Computed values

According to r2SCAN meta-GGA, a neutral O vacancy (2-fold site) in BaO8Cl2 (Fddd) (44-atom cell) has a mean outward shift of the defect site's first shell of neighbours of 0.011 Å and a largest shift of a host atom of 0.213 Å.

At the GGA-PBEsol level, Pd4AlGaS6 (P1) shows a volume of 19 Å³ per atom.

At the r2SCAN meta-GGA level, CaYNi2As2 (P-3m1) shows a density of states within about 0.4 eV of the Fermi level of 0.491 states/eV per atom.

According to HSE06 hybrid DFT, the (100) surface of CrB-type VB (Cmcm) (7.5 Å film) has a work function of 4.0 eV.